Calculated properties

r2SCAN predicts that orthorhombic ThLa₂BaRb₄O₈ in Cmce has a formation energy of -2.8 eV/atom.